Computed values

2H-zinc sulphide | PBEsol+D3(BJ) (remark: doubtful: it includes the strain energy of another functional's geometry) | E_form: -0.87 eV atom⁻¹; vs measured: ZnS (cubic, F-43m): formation enthalpy -205.2 kJ/mol (298 K)
K2CdZnBi2 (P-6m2) | r2SCAN meta-GGA | E_form: -0.37 eV atom⁻¹
ScBC (P63/mmc) | DFT (PBEsol) | E_form: -0.72 eV atom⁻¹
ordered Si0.5Sn0.5 (Pmma) | r2SCAN meta-GGA | E_form: 0.16 eV atom⁻¹
LiPd2Cu (Fm-3m) | DFT (PBE) | E_form: -0.30 eV atom⁻¹
Hf3Ti3O (Cm) | MACE-MPA-0 (machine-learned potential) | E_form: -0.79 eV atom⁻¹
ScGaO3 (R3c) | r2SCAN meta-GGA | E_form: -2.92 eV atom⁻¹
Hf2ZrTiO8 (P-42m) | DFT (PBE) | E_form: -3.37 eV atom⁻¹
Rb2PdAgF6 (I4/mmm) | DFT (PBEsol) | E_form: -1.88 eV atom⁻¹
ordered Cs0.5Rb0.5W2O6 (F-43m) | DFT (PBE) | E_form: -2.16 eV atom⁻¹
ordered InAs0.25P0.75 (P-43m) | DFT-LDA (remark: doubtful: it includes the strain energy of another functional's geometry) | E_form: -0.18 eV atom⁻¹
Al5InTe3Se3, 2D sheet | LAK (remark: doubtful: it includes the strain energy of another functional's geometry) | E_form: -0.55 eV atom⁻¹